DFT results

- Pt substituting for one Rh atom at a depth of 4.3 Å in Rh(111): rev-vdW-DF2 height of Pt above the clean surface's top atoms -4.34 Å, displacement of Pt from the lattice site 0.00 Å, distance from Pt to the nearest Rh 2.70 Å, Bader charge of Pt -0.27 e, largest displacement of a host atom 0.03 Å
- Pt in place of one Mo atom in the top plane of the Mo(100) surface: rev-vdW-DF2 height of Pt above the clean surface's top atoms -0.03 Å, displacement of Pt from the lattice site 0.22 Å, distance from Pt to the nearest Mo 2.68 Å, Bader charge of Pt -1.02 e, largest displacement of a host atom 0.28 Å
- Pt in place of one Si atom in the top plane of the Si-terminated tetragonal WSi2(112) surface: rev-vdW-DF2 (remark: metastable, as the impurity lies lower away from the site) height of Pt above the clean surface's top atoms 0.05 Å, displacement of Pt from the lattice site 0.59 Å, distance from Pt to the nearest Si 2.33 Å, distance from Pt to the nearest W 2.70 Å, Bader charge of Pt -0.95 e, largest displacement of a host atom 0.36 Å
- one platinum atom incorporated on the silicon sublattice in the outermost plane of the silicon-terminated (011) face of PtSi, indices refer to a cell with b < a < c: rev-vdW-DF2 height of Pt above the clean surface's top atoms 0.06 Å, displacement of Pt from the lattice site 0.16 Å, distance from Pt to the nearest Si 2.36 Å, distance from Pt to the nearest Pt 2.70 Å, Bader charge of Pt -0.46 e, largest displacement of a host atom 0.38 Å
- Pt_Ru in RuAl(110) (Al/Ru-terminated, site depth 4.2 Å): rev-vdW-DF2 height of Pt above the clean surface's top atoms -4.21 Å, displacement of Pt from the lattice site 0.01 Å, distance from Pt to the nearest Al 2.63 Å, distance from Pt to the nearest Ru 2.97 Å, Bader charge of Pt -2.13 e, largest displacement of a host atom 0.06 Å
- Pt in place of one Nb atom 0.7 Å below the Si-terminated NbSi2(10-12) surface: rev-vdW-DF2 height of Pt above the clean surface's top atoms -1.02 Å, displacement of Pt from the lattice site 0.27 Å, distance from Pt to the nearest Si 2.43 Å, Bader charge of Pt -1.20 e, largest displacement of a host atom 0.74 Å